Computed values

Within PBE0-D3(BJ) on r2SCAN+rVV10 geometries, the reaction Si-H + HF → Si-F + H2 of one molecule with one Si-H bond in silicon (amorphous, hydrogenated, 10 at.% H, cell formula H12Si108) (for a typical Si–H bond of 1.5 Å, d(Si–H) = 1.50 Å and d(Si–Si) = 2.30, 2.30, 2.36 Å at the attacked Si, departing H coordinated to 1 Si) (remark: a learned potential made the glass) is found to have a calculated zone-center band gap of the bare supercell before adding the molecule of 2.33 eV, a calculated zone-center band gap of the supercell with the intact molecule next to the reaction site of 2.33 eV, a calculated transition-state band gap at Γ of 2.32 eV and a calculated cell bandgap at the Γ point after the reaction of 2.33 eV.
Within HSE06 (partly with r2SCAN force constants) + T-matrix, Mo incorporated on the C sublattice in 4H-SiC (P6_3mc, no. 186) (4H, C h-site, q = 0, off-site relaxed Mo, akin to an interstitial plus adjacent vacancy) (remark: not checked against measurements; from a small supercell, whose images affect the defect strongly) is found to have a frequency of resonant phonon scattering of 5.2 THz.
Within r2SCAN with HSE06 band edges + a hydrogenic model with r2SCAN's band mass, Nb incorporated on the In sublattice in bixbyite In2O3 (substitutional on Wyckoff letter d (multiplicity 24), surrounded by 6 oxygen atoms averaging 2.19 Å away) (remark: less sure for a partly filled d or f shell; the host's gap may be too narrow) is found to have a (+2/+1) thermodynamic transition level above the valence band edge of 2.50 eV, a (+2/+1) thermodynamic transition level below the conduction band edge of 0.10 eV, a (+1/0) thermodynamic transition level above the valence band edge of 2.58 eV and a (+1/0) thermodynamic transition level below the conduction band edge of 0.03 eV.
an individual Al atom on the (100) surface of Cu was studied in r2SCAN+rVV10 (remark: this method missed its lab check on barriers), where its lowest-barrier direction's hop activation energy equals 0.562 eV and its energy barrier for the exchange mechanism with a surface atom equals 0.797 eV.
Within transition-state theory on rev-vdW-DF2//r2SCAN+rVV10, MoCl5 adsorbed on a full inhibitor layer of phenylphosphonic acid (bound by PhPO3H2 + OH* → PC6H6O3* + H2O; 3.4 per nm²) on a-SiO2 (4.1 OH/nm²) (lateral cell area: 1.45 nm²) (remark: not checked against measurements; one patch of a glass that a learned potential made; the slab has a lower form; with estimated vibrations) is found to have a log10 of the molecular desorption rate constant in s⁻¹ at 250 °C of 12.7.
Within optB88-vdW//rev-vdW-DF2, the conversion of adsorbed CH3C(C)CHC(CH2)CH3 and adsorbed oxygen into adsorbed CH3C(C)CHC(CH)CH3 and adsorbed OH on Ru(0001) (remark: not checked against measurements) is found to have a ΔE_rxn (species adsorbed separately) of 0.28 eV.
a shorted capacitor of tetragonal (P4mm) PbTiO3 (001) between SrO-ended SrIrO3(001) electrodes (17 cation planes thick, ending in TiO2, cubic perovskite SrIrO3 strained to fit the film, abrupt single-domain model) was studied in r2SCAN+rVV10 (remark: not checked against measurements; carriers spilled into the film in r2SCAN+rVV10, so barriers and fields reflect a pinned band edge, not the interface), where its out-of-plane polarisation at the film centre normalised to the bulk value equals 60 %.
Within r2SCAN with HSE06 band edges, interstitial Mg in B3 AlAs (remark: a further charge may be stable; a lower state may be missing) is found to have a highest stable charge q of 2 e.
Within PBE0-D4//rev-vdW-DF2, the sublimation 1/3 Ga3(C6H14Sb)3(Me)6(s) → GaC8H20Sb(g) (C6H14Sb has SMILES C[CH](C)[Sb-][CH](C)C) (molecular crystal, space group P21/c, 4 formula units per primitive cell) (remark: the same calculation in rev-vdW-DF2 missed its lab check on differences between like compounds) is found to have an electronic energy change on sublimation (no vibrational terms) of 153.6 kJ/mol and a Δ_subH at 298 K (approximated by static Δ_subE − 2RT) of 148.7 kJ/mol.
Within RPBE//r2SCAN+rVV10, the reaction Cl* + H* → HCl(g) (recombinative desorption) at the two atoms of one dimer (Si-Cl and Si-H) on otherwise H-saturated Si(001)-2×1 with in-plane strain ε∥ = −3.0% (2.22 nm² slab cell) (remark: not checked against measurements) is found to have an energy change of reaction, final state = separated products of 2.44 eV, a reaction energy ΔE before by-product desorption, products adsorbed of 2.49 eV and a product desorption energy of -0.05 eV.
A top Ga atom (originally bonded to 3 O) carrying 2 hfac (the surface has 2 H on its O atoms) on bare β-Ga2O3(010) (1.37 nm² cell) was studied in r2SCAN+rVV10 (remark: a state may be metastable; crowded by its periodic images; the surface is metastable, as it has a lower form), where its Ga Bader charge equals 2.05 e, its sum of the Bader charges of the ligands equals -1.45 e, its Ga atom outward displacement equals 1.79 Å, its d_min(Ga–surface) equals 1.87 Å and its remaining back-bond count of the Ga atom to the surface equals 2.
gaseous In(acac)3 (name: tris(acetylacetonato)indium) was studied in ωB97M-V without VV10//ωB97X-D3(BJ) (remark: not checked against measurements), where its mean electronic polarisability at zero frequency equals 36.0 Å³.